First-principles data

The (100) surface plane of tetragonal CdBaSbF (#129) (9.3 Å thin film) was studied in PBE+D3(BJ), where its valence band maximum below the vacuum level equals 3.21 eV.
Within DFT-PBE, the (110) surface plane of zinc-blende aluminum phosphide (#216) (7.7 Å thin film) is found to have a valence band maximum below the vacuum level of 5.78 eV.
The (100) surface plane of orthorhombic Ga₃NAs₂ (#44) (7.5 Å thin film) was studied in DFT-PBEsol, where its valence band maximum below the vacuum level equals 5.25 eV.
Experiment gives AgCl (Fm-3m) an ionisation energy of 6 eV (photoemission threshold). Within HSE06@PBE, the (10-10) surface plane of hexagonal silver chloride (#186) (3.6 Å thin film) is found to have a valence band maximum below the vacuum level of 6.64 eV.
Within DFT-PBE, the (100) surface plane of tetragonal lithium manganese arsenate (#82) (5.0 Å thin film) is found to have a valence band maximum below the vacuum level of 5.07 eV.
Experiment gives SnS2 (P-3m1) an ionisation energy of 6.44 eV (single crystal, 300 K, slight surface contamination, possible band bending, XPS). Within PBE+D3(BJ), a two-dimensional crystal of 4H-tin disulfide (number of layers: 2) is found to have a valence band maximum below the vacuum level of 6.72 eV.
The (010) surface of monoclinic KO3Cl (P21/m) (5.6 Å film) was studied in DFT-PBEsol, where its valence band maximum below the vacuum level equals 6.92 eV.
Within revPBE, the (110) surface of Ca3BN3 (P4/mmm) (10.1 Å film) is found to have a valence band maximum below the vacuum level of 2.28 eV.
The (111) surface plane of antifluorite potassium hexabromoplatinate(IV) (17.3 Å thin film) was studied in DFT-PBE, where its valence band maximum below the vacuum level equals 6.23 eV.
In the lab, the (110) surface of InSb (F-43m) shows an ionisation energy of 4.77 eV (single crystal, (110) face, photoelectric threshold). Within PBE+D3, the (110) surface plane of zinc-blende indium antimonide (11.7 Å thin film) is found to have a valence band maximum below the vacuum level of 4.53 eV.
Within DFT-PBE, the (010) surface plane of orthorhombic GaIn₂P₂As (#44) (12.3 Å thin film) is found to have a valence band maximum below the vacuum level of 4.97 eV.
Within DFT-PBEsol, the (010) surface plane of monoclinic Cd₂Pb₃Se₅ (#12) (6.0 Å thin film) is found to have a valence band maximum below the vacuum level of 4.67 eV.
The (11-20) surface plane of rhombohedral alumina (#160) (4.5 Å thin film) was studied in HSE06@PBE, where its valence band maximum below the vacuum level equals 7.69 eV.
A two-dimensional crystal of rhombohedral BiSbSeTe₂ (#160) (thickness 1 layer) was studied in DFT (LDA) (remark: doubtful), where its valence band maximum below the vacuum level equals 5.74 eV.
In experiments on AlAs (F-43m), the ionisation energy is 6 eV. Within DFT-PBEsol, the (10-10) surface plane of wurtzite aluminum arsenide (#186) (10.4 Å thin film) is found to have a valence band maximum below the vacuum level of 5.38 eV.
A two-dimensional crystal of Sb₄AsTe₄Br was studied in DFT-PBE (remark: doubtful), where its valence band maximum below the vacuum level equals 5.03 eV.
Within optB88-vdW, the (110) surface plane of orthorhombic tantalum pentoxide (#65) (11.1 Å thin film) is found to have a valence band maximum below the vacuum level of 6.73 eV.
Within r²SCAN+D4, the (0001) surface plane of β-silicon nitride (5.8 Å thin film) is found to have a valence band maximum below the vacuum level of 6.35 eV.
The (11-20) surface plane of rhombohedral AlInO₃ (#160) (11.4 Å thin film) was studied in DFT-PBEsol, where its valence band maximum below the vacuum level equals 6.52 eV.
The (11-20) surface plane of trigonal HgCd₂SeTe₂ (#156) (4.5 Å thin film) was studied in DFT-PBEsol, where its valence band maximum below the vacuum level equals 5.33 eV.
Within hybrid DFT (HSE06), a two-dimensional crystal of monoclinic BiSbTe₃ (#10) (thickness 1 layer) is found to have a valence band maximum below the vacuum level of 5.37 eV.
The (11-20) surface plane of trigonal ordered Ga₀.₅Al₀.₅P (#156) (7.7 Å thin film) was studied in DFT-PBEsol, where its valence band maximum below the vacuum level equals 5.71 eV.
A sheet of Ge2Sb4SeTe7 (Cm) (1 layer) was studied in HSE06@PBE (remark: doubtful), where its valence band maximum below the vacuum level equals 5.25 eV.
Within HSE06@PBE, the (11-20) surface of alpha-LiGaO2 (R-3m) (8.7 Å film) is found to have a valence band maximum below the vacuum level of 7.28 eV.